First-principles data

| crystal | symmetry | case | method | result |
|---|---|---|---|---|
| cubic RuO4 | - | P = 2 GPa | r2SCAN+rVV10 | effective mass of electrons 1.99 m_0 |
| LiPtAuGa | F-43m | - | WC | electronic density of states near the Fermi level (within about 0.2 eV) 0.329 states/eV per atom; average vF 10.03 10⁵ m/s |